Computed values

compound; case; theory; remark; result
interstitial copper near the Si(001)/SiO2 interface (model 2); 2.7 Å into the Si from interface 1, bonded to 1 O + 6 Si at charge +1, bonded to 1 O + 1 Si at charge -1; TASK; "one site in one model; a metastable level in HSE06; includes a wider rearrangement of the stack; its depth differs with its charge"; thermodynamic charge-state transition energy (0/-1) from the top of the silicon valence band 0.65 eV
O vacancy with added N near the Si4O5N2/Si(001) interface; 0.3 angstroms inside the Si4O5N2 (amorphous) from interface 1; HSE06; "one site in one model; this method missed its lab check"; "thermodynamic charge-state transition energy (+1/0) from the top of the silicon valence band 0.01 eV; thermodynamic charge-state transition energy (0/-1) from the top of the silicon valence band 0.16 eV"
O vacancy near the interface in ZrO2/SiO2/Si(001); 0.4 Å inside a-SiO2, from interface 3, the second interface of SiO2 with ZrO2, site with 1 Si + 2 Zr neighbours; HSE06; "one site in one model; one charge is only metastable; this method missed its lab check"; "thermodynamic charge-state transition energy (+2/0) from the top of the silicon valence band -0.11 eV; trap depth below the Si conduction band, +2/0 transition 1.23 eV; +2/0 trap level above the valence band edge of amorphous ZrO2 3.19 eV; E_c − E(+2/0), amorphous ZrO2 1.87 eV; +2/0 trap level above the valence band edge of amorphous SiO2 3.74 eV; E_c − E(+2/0), amorphous SiO2 3.74 eV"
Si vacancy with added H near the interface of Si3N4 on Si(001); 1.2 Å from interface 1 on the Si side; HSE06; "one site in one model; one charge is only metastable; the passivant doesn't stay bonded at the defect; includes a wider rearrangement of the stack; its rebonding leaves an atom further out short of a bond; its depth differs with its charge; this method missed its lab check"; "thermodynamic charge-state transition energy (+1/-1) from the top of the silicon valence band -0.31 eV; thermodynamic charge-state transition energy (0/-1) from the top of the silicon valence band -0.89 eV"